Computed values

| crystal | space group | system | theory | remark | result |
|---|---|---|---|---|---|
| Ru (elemental ruthenium) | P63/mmc | atomic oxygen adsorbed on the (0001) surface, one O atom for each 8.1 Å of step, square-microfaceted close-packed A step, on a non-reconstructed (01-19) vicinal face whose terraces average 10.5 Å across and are bounded alternately by A and B steps | PBEsol | not checked against measurements; the binding is too near zero to tell its sign | step-edge binding energy E_b (most favourable terrace site to most favourable step site, positive for attraction to the step) 0.03 eV; change in step line energy upon O segregation from the terrace to the step edge -3 meV/Å; log10 enrichment factor of the preferred step site over the preferred terrace site from dilute-limit Boltzmann statistics at 25 °C 0.5; log10 enrichment factor of the preferred step site over the preferred terrace site from dilute-limit Boltzmann statistics at 200 °C 0.3; log10 enrichment factor of the preferred step site over the preferred terrace site from dilute-limit Boltzmann statistics at 400 °C 0.2 |
| Cu (copper) | Fm-3m | atomic fluorine adsorbed on the (111) surface, unreconstructed stepped (332) surface with 11.7 Å wide terraces separated by close-packed, {111}-microfaceted B steps, one F every 7.6 Å along the step direction | r2SCAN+rVV10 on rescaled PBEsol geometries | not checked against measurements | step-edge binding energy E_b (most favourable terrace site to most favourable step site, positive for attraction to the step) 0.28 eV; change in step line energy upon F segregation from the terrace to the step edge -37 meV/Å; log10 enrichment factor of the preferred step site over the preferred terrace site from dilute-limit Boltzmann statistics at 25 °C 4.7; log10 enrichment factor of the preferred step site over the preferred terrace site from dilute-limit Boltzmann statistics at 200 °C 3.0; log10 enrichment factor of the preferred step site over the preferred terrace site from dilute-limit Boltzmann statistics at 400 °C 2.1 |
| Rh | Fm-3m | solute Ni on the (111) surface, unreconstructed, with the B step (close-packed, with a triangular microfacet), on the vicinal (332) surface with terraces 12.3 Å wide, one Ni per 8.0 Å of step | PBEsol | not checked against measurements | step-edge binding energy E_b (most favourable terrace site to most favourable step site, positive for attraction to the step) 0.16 eV; change in step line energy upon Ni segregation from the terrace to the step edge -20 meV/Å; log10 enrichment factor of the preferred step site over the preferred terrace site from dilute-limit Boltzmann statistics at 25 °C 2.7; log10 enrichment factor of the preferred step site over the preferred terrace site from dilute-limit Boltzmann statistics at 200 °C 1.7; log10 enrichment factor of the preferred step site over the preferred terrace site from dilute-limit Boltzmann statistics at 400 °C 1.2 |
| Mo (molybdenum) | Im-3m | Cu impurity on the (110) surface, (5 4 -1) vicinal without reconstruction, 11.5 Å wide terraces separated by steps running along [1-11], Cu–Cu spacing 8.1 Å parallel to the steps | PBEsol | not checked against measurements | step-edge binding energy E_b (most favourable terrace site to most favourable step site, positive for attraction to the step) 0.32 eV; change in step line energy upon Cu segregation from the terrace to the step edge -39 meV/Å; log10 enrichment factor of the preferred step site over the preferred terrace site from dilute-limit Boltzmann statistics at 25 °C 5.4; log10 enrichment factor of the preferred step site over the preferred terrace site from dilute-limit Boltzmann statistics at 200 °C 3.4; log10 enrichment factor of the preferred step site over the preferred terrace site from dilute-limit Boltzmann statistics at 400 °C 2.4 |
| Pt (platinum) | Fm-3m | atomic sulfur adsorbed on the (111) surface, unreconstructed stepped (332) surface with 12.8 Å wide terraces separated by close-packed, {111}-microfaceted B steps, one S every 8.3 Å along the step direction | RPBE on rescaled PBEsol geometries | not checked against measurements | step-edge binding energy E_b (most favourable terrace site to most favourable step site, positive for attraction to the step) 0.18 eV; change in step line energy upon S segregation from the terrace to the step edge -21 meV/Å; log10 enrichment factor of the preferred step site over the preferred terrace site from dilute-limit Boltzmann statistics at 25 °C 3.1; log10 enrichment factor of the preferred step site over the preferred terrace site from dilute-limit Boltzmann statistics at 200 °C 1.9; log10 enrichment factor of the preferred step site over the preferred terrace site from dilute-limit Boltzmann statistics at 400 °C 1.4 |
| Ni (nickel) | Fm-3m | Au impurity on the (111) surface, close-packed, square-faceted A steps separated by 12.0 Å terraces on unreconstructed vicinal (557), one Au for every 7.3 Å of step | r2SCAN+rVV10 on rescaled PBEsol geometries | not checked against measurements | step-edge binding energy E_b (most favourable terrace site to most favourable step site, positive for attraction to the step) 0.28 eV; change in step line energy upon Au segregation from the terrace to the step edge -37 meV/Å; log10 enrichment factor of the preferred step site over the preferred terrace site from dilute-limit Boltzmann statistics at 25 °C 4.7; log10 enrichment factor of the preferred step site over the preferred terrace site from dilute-limit Boltzmann statistics at 200 °C 2.9; log10 enrichment factor of the preferred step site over the preferred terrace site from dilute-limit Boltzmann statistics at 400 °C 2.1 |
| W (wolfram) | Im-3m | Cu impurity on the (110) surface, (5 4 -1) vicinal without reconstruction, 11.6 Å wide terraces separated by steps running along [1-11], Cu–Cu spacing 8.2 Å parallel to the steps | PBEsol | not checked against measurements | step-edge binding energy E_b (most favourable terrace site to most favourable step site, positive for attraction to the step) 0.54 eV; change in step line energy upon Cu segregation from the terrace to the step edge -66 meV/Å; log10 enrichment factor of the preferred step site over the preferred terrace site from dilute-limit Boltzmann statistics at 25 °C 9.1; log10 enrichment factor of the preferred step site over the preferred terrace site from dilute-limit Boltzmann statistics at 200 °C 5.8; log10 enrichment factor of the preferred step site over the preferred terrace site from dilute-limit Boltzmann statistics at 400 °C 4.0 |